Calculated properties

Compound	Space group	Method	Result
CsCu₂ICl₂	#11	r²SCAN+rVV10	main component Vzz of the EFG tensor at Cs 2.57 ×10²¹ V/m²; EFG asymmetry parameter η at the Cs site 0.75; size of the Cs NMR quadrupolar coupling CQ 0.213 MHz; highest Cs NQR frequency 0.043 MHz; main component Vzz of the EFG tensor at Cu 2.78 ×10²¹ V/m²; EFG asymmetry parameter η at the Cu site 0.68
Mg₄AgZn₃	#166	DFT (r2SCAN)	main component Vzz of the EFG tensor at Ag 0.09 ×10²¹ V/m²; EFG asymmetry parameter η at the Ag site 0.00
WCrP	Pnma	DFT (r2SCAN)	main component Vzz of the EFG tensor at W -12.0 ×10²¹ V/m²; EFG asymmetry parameter η at the W site 0.29; main component Vzz of the EFG tensor at Cr 2.46 ×10²¹ V/m²; EFG asymmetry parameter η at the Cr site 0.11; size of the Cr NMR quadrupolar coupling CQ 8.91 MHz; highest Cr NQR frequency 4.46 MHz
Ba3GaSe4Cl	Pnma	r²SCAN+rVV10	main component Vzz of the EFG tensor at Ga -2.21 ×10²¹ V/m²; EFG asymmetry parameter η at the Ga site 0.42; size of the Ga NMR quadrupolar coupling CQ 9.12 MHz; highest Ga NQR frequency 4.69 MHz; main component Vzz of the EFG tensor at Cl -2.46 ×10²¹ V/m²; EFG asymmetry parameter η at the Cl site 0.85